Calculated properties

| Formula | Symmetry | Case | Theory | Result |
|---|---|---|---|---|
| CoPt6Sn | P4/mmm | (001) biaxial strain, ε = +2% | LDA | density of states within about 0.2 eV of the Fermi level 1.318 states/eV per atom; spin polarisation near the Fermi level -41.59 %; largest spin moment on one atom 2.091 μB |
| TiNiAl6 | C2/m | ordered C2/m structure with 50% unlike-atom pairs | HSE12s | density of states within about 0.4 eV of the Fermi level 0.303 states/eV per atom |
| Ta7Co | Pm-3 | (001) biaxial strain, ε = -0.75% | PBEsol | volume 16.8 Å³/atom |
| Cu4MnTe4 | I-42m | - | PBEsol+DMFT | largest lasting moment of a d shell in the paramagnet 3.811 μB; largest instantaneous moment of a d shell 3.921 μB |